ZnAg6Mg2 (#136); r2SCAN meta-GGA; Drude plasma energy ħΩ_p: 6.30 eV; square root of the mean-square Fermi velocity: 10.5 ×10⁵ m/s; product of resistivity and mean free path: 14.0 ×10⁻¹⁶ Ω m²; lowest free-carrier plasma energy: 5.99 eV; largest principal value of ωp: 6.88 eV; resistivity scaling figure of merit ρλ for the best axis: 11.6 ×10⁻¹⁶ Ω m²
SnAuTb (#186); r2SCAN meta-GGA; Drude plasma energy ħΩ_p: 1.61 eV; square root of the mean-square Fermi velocity: 4.28 ×10⁵ m/s; product of resistivity and mean free path: 111 ×10⁻¹⁶ Ω m²; lowest free-carrier plasma energy: 1.05 eV; largest principal value of ωp: 1.82 eV; resistivity scaling figure of merit ρλ for the best axis: 93.8 ×10⁻¹⁶ Ω m²
Sn2Pd6Sc (#12); r2SCAN meta-GGA; Drude plasma energy ħΩ_p: 4.43 eV; square root of the mean-square Fermi velocity: 6.12 ×10⁵ m/s; product of resistivity and mean free path: 15.9 ×10⁻¹⁶ Ω m²; lowest free-carrier plasma energy: 3.64 eV; largest principal value of ωp: 5.11 eV; resistivity scaling figure of merit ρλ for the best axis: 12.3 ×10⁻¹⁶ Ω m²
FeO7S (#2); r2SCAN+rVV10; Drude plasma energy ħΩ_p: 0.99 eV; square root of the mean-square Fermi velocity: 1.14 ×10⁵ m/s; product of resistivity and mean free path: 98.3 ×10⁻¹⁶ Ω m²; lowest free-carrier plasma energy: 0.08 eV; largest principal value of ωp: 1.70 eV; resistivity scaling figure of merit ρλ for the best axis: 35.3 ×10⁻¹⁶ Ω m²
Sn6CoYb3 (#63); r2SCAN meta-GGA; Drude plasma energy ħΩ_p: 2.08 eV; square root of the mean-square Fermi velocity: 2.85 ×10⁵ m/s; product of resistivity and mean free path: 34.6 ×10⁻¹⁶ Ω m²; lowest free-carrier plasma energy: 1.97 eV; largest principal value of ωp: 2.23 eV; resistivity scaling figure of merit ρλ for the best axis: 30.9 ×10⁻¹⁶ Ω m²
RuMo3V4 (#47); r2SCAN meta-GGA; Drude plasma energy ħΩ_p: 5.86 eV; square root of the mean-square Fermi velocity: 6.06 ×10⁵ m/s; product of resistivity and mean free path: 9.60 ×10⁻¹⁶ Ω m²; lowest free-carrier plasma energy: 5.36 eV; largest principal value of ωp: 6.22 eV; resistivity scaling figure of merit ρλ for the best axis: 8.48 ×10⁻¹⁶ Ω m²
Mn4Y3LaSi4 (#99); r2SCAN meta-GGA; Drude plasma energy ħΩ_p: 1.12 eV; square root of the mean-square Fermi velocity: 1.55 ×10⁵ m/s; product of resistivity and mean free path: 77.8 ×10⁻¹⁶ Ω m²; lowest free-carrier plasma energy: 0.53 eV; largest principal value of ωp: 1.32 eV; resistivity scaling figure of merit ρλ for the best axis: 55.9 ×10⁻¹⁶ Ω m²
Pd3NiTiZr2As4 (#6); r2SCAN meta-GGA; Drude plasma energy ħΩ_p: 1.15 eV; square root of the mean-square Fermi velocity: 2.56 ×10⁵ m/s; product of resistivity and mean free path: 103 ×10⁻¹⁶ Ω m²; lowest free-carrier plasma energy: 1.00 eV; largest principal value of ωp: 1.31 eV; resistivity scaling figure of merit ρλ for the best axis: 81.7 ×10⁻¹⁶ Ω m²
ZnIrHf2 (#11); r2SCAN meta-GGA; Drude plasma energy ħΩ_p: 3.23 eV; square root of the mean-square Fermi velocity: 4.18 ×10⁵ m/s; product of resistivity and mean free path: 20.9 ×10⁻¹⁶ Ω m²; lowest free-carrier plasma energy: 2.58 eV; largest principal value of ωp: 3.70 eV; resistivity scaling figure of merit ρλ for the best axis: 16.5 ×10⁻¹⁶ Ω m²
HfScPSe (#160); r2SCAN meta-GGA; Drude plasma energy ħΩ_p: 1.93 eV; square root of the mean-square Fermi velocity: 3.78 ×10⁵ m/s; product of resistivity and mean free path: 54.8 ×10⁻¹⁶ Ω m²; lowest free-carrier plasma energy: 1.31 eV; largest principal value of ωp: 2.17 eV; resistivity scaling figure of merit ρλ for the best axis: 43.9 ×10⁻¹⁶ Ω m²
GaPdAu2 (#123); r2SCAN meta-GGA; Drude plasma energy ħΩ_p: 6.12 eV; square root of the mean-square Fermi velocity: 6.59 ×10⁵ m/s; product of resistivity and mean free path: 9.91 ×10⁻¹⁶ Ω m²; lowest free-carrier plasma energy: 5.24 eV; largest principal value of ωp: 6.51 eV; resistivity scaling figure of merit ρλ for the best axis: 9.57 ×10⁻¹⁶ Ω m²
CuRh2CoLa8 (#10); r2SCAN meta-GGA; Drude plasma energy ħΩ_p: 2.09 eV; square root of the mean-square Fermi velocity: 2.36 ×10⁵ m/s; product of resistivity and mean free path: 29.4 ×10⁻¹⁶ Ω m²; lowest free-carrier plasma energy: 1.88 eV; largest principal value of ωp: 2.34 eV; resistivity scaling figure of merit ρλ for the best axis: 24.4 ×10⁻¹⁶ Ω m²
Sc3Co8Sn (P3m1); r2SCAN meta-GGA; Drude plasma energy ħΩ_p: 2.36 eV; square root of the mean-square Fermi velocity: 2.05 ×10⁵ m/s; product of resistivity and mean free path: 20.7 ×10⁻¹⁶ Ω m²; lowest free-carrier plasma energy: 2.35 eV; largest principal value of ωp: 2.40 eV; resistivity scaling figure of merit ρλ for the best axis: 20.4 ×10⁻¹⁶ Ω m²
Sr3Ni2Zn4 (C2/m); r2SCAN meta-GGA; Drude plasma energy ħΩ_p: 3.46 eV; square root of the mean-square Fermi velocity: 4.44 ×10⁵ m/s; product of resistivity and mean free path: 20.1 ×10⁻¹⁶ Ω m²; lowest free-carrier plasma energy: 2.33 eV; largest principal value of ωp: 4.20 eV; resistivity scaling figure of merit ρλ for the best axis: 14.7 ×10⁻¹⁶ Ω m²
Ga4Ir2La3 (#12); r2SCAN meta-GGA; Drude plasma energy ħΩ_p: 3.34 eV; square root of the mean-square Fermi velocity: 3.99 ×10⁵ m/s; product of resistivity and mean free path: 19.2 ×10⁻¹⁶ Ω m²; lowest free-carrier plasma energy: 2.54 eV; largest principal value of ωp: 4.20 eV; resistivity scaling figure of merit ρλ for the best axis: 12.5 ×10⁻¹⁶ Ω m²
ZnAu2Y (#225); r2SCAN meta-GGA; Drude plasma energy ħΩ_p: 6.93 eV; square root of the mean-square Fermi velocity: 8.80 ×10⁵ m/s; product of resistivity and mean free path: 9.56 ×10⁻¹⁶ Ω m²
Au11PtSr (#12); r2SCAN meta-GGA; Drude plasma energy ħΩ_p: 4.87 eV; square root of the mean-square Fermi velocity: 8.21 ×10⁵ m/s; product of resistivity and mean free path: 18.1 ×10⁻¹⁶ Ω m²; lowest free-carrier plasma energy: 3.84 eV; largest principal value of ωp: 5.38 eV; resistivity scaling figure of merit ρλ for the best axis: 15.2 ×10⁻¹⁶ Ω m²
NiCu5Al2 (P4/mmm); r2SCAN meta-GGA; Drude plasma energy ħΩ_p: 7.06 eV; square root of the mean-square Fermi velocity: 7.81 ×10⁵ m/s; product of resistivity and mean free path: 8.16 ×10⁻¹⁶ Ω m²; lowest free-carrier plasma energy: 6.60 eV; largest principal value of ωp: 7.28 eV; resistivity scaling figure of merit ρλ for the best axis: 7.79 ×10⁻¹⁶ Ω m²
Cu4CoSc5 (#123); r2SCAN meta-GGA; Drude plasma energy ħΩ_p: 4.31 eV; square root of the mean-square Fermi velocity: 4.48 ×10⁵ m/s; product of resistivity and mean free path: 12.7 ×10⁻¹⁶ Ω m²; lowest free-carrier plasma energy: 2.44 eV; largest principal value of ωp: 4.99 eV; resistivity scaling figure of merit ρλ for the best axis: 9.69 ×10⁻¹⁶ Ω m²
Ca4Pt (Cmce); r2SCAN+rVV10; Drude plasma energy ħΩ_p: 2.55 eV; square root of the mean-square Fermi velocity: 3.84 ×10⁵ m/s; product of resistivity and mean free path: 30.9 ×10⁻¹⁶ Ω m²; lowest free-carrier plasma energy: 2.45 eV; largest principal value of ωp: 2.66 eV; resistivity scaling figure of merit ρλ for the best axis: 28.3 ×10⁻¹⁶ Ω m²
Sn2CrSe4 (#55); r2SCAN meta-GGA; Drude plasma energy ħΩ_p: 1.95 eV; square root of the mean-square Fermi velocity: 3.12 ×10⁵ m/s; product of resistivity and mean free path: 45.1 ×10⁻¹⁶ Ω m²; lowest free-carrier plasma energy: 1.33 eV; largest principal value of ωp: 2.20 eV; resistivity scaling figure of merit ρλ for the best axis: 36.1 ×10⁻¹⁶ Ω m²
Pt4Ni5Fe4 (#87); r2SCAN meta-GGA; Drude plasma energy ħΩ_p: 4.66 eV; square root of the mean-square Fermi velocity: 4.72 ×10⁵ m/s; product of resistivity and mean free path: 14.4 ×10⁻¹⁶ Ω m²; lowest free-carrier plasma energy: 4.56 eV; largest principal value of ωp: 4.86 eV; resistivity scaling figure of merit ρλ for the best axis: 10.8 ×10⁻¹⁶ Ω m²
PdNi3TiZrHfAs4 (#6); r2SCAN meta-GGA; Drude plasma energy ħΩ_p: 0.91 eV; square root of the mean-square Fermi velocity: 2.23 ×10⁵ m/s; product of resistivity and mean free path: 139 ×10⁻¹⁶ Ω m²; lowest free-carrier plasma energy: 0.64 eV; largest principal value of ωp: 1.16 eV; resistivity scaling figure of merit ρλ for the best axis: 87.1 ×10⁻¹⁶ Ω m²
AlZnSr2 (#38); r2SCAN meta-GGA; Drude plasma energy ħΩ_p: 3.28 eV; square root of the mean-square Fermi velocity: 4.29 ×10⁵ m/s; product of resistivity and mean free path: 21.1 ×10⁻¹⁶ Ω m²; lowest free-carrier plasma energy: 2.18 eV; largest principal value of ωp: 4.06 eV; resistivity scaling figure of merit ρλ for the best axis: 14.2 ×10⁻¹⁶ Ω m²